{"compound": "Ga2InSeTe2", "space_group": "Cm", "system": "2D slab, number of layers: 1", "method": "TASK", "electron band mass [m_0]": 0.44}
{"compound": "Zn2PbMnO6", "space_group": "R3", "method": "DFT-PBEsol", "electron band mass [m_0]": 0.90}
{"compound": "F2Fr2H2Ni", "space_group": "Fmmm", "method": "HLE17", "electron band mass [m_0]": 1.44}
{"compound": "Na2AgCl3", "space_group": "I4/mmm", "method": "AM05", "electron band mass [m_0]": 0.37}
{"compound": "RbKSr2Bi2", "space_group": "P4mm", "method": "DFT-HSE06", "electron band mass [m_0]": 0.17}
{"compound": "BaMoO4", "space_group": "P2_1/m", "method": "DFT-r2SCAN", "remark": "doubtful", "electron band mass [m_0]": 3.68}
{"compound": "ZrTeS4", "space_group": "P2/m", "method": "optB86b-vdW", "remark": "doubtful", "electron band mass [m_0]": 0.30}
{"compound": "CuRbS2Zn", "space_group": "Cmme", "method": "DFT-PBEsol", "electron band mass [m_0]": 0.38}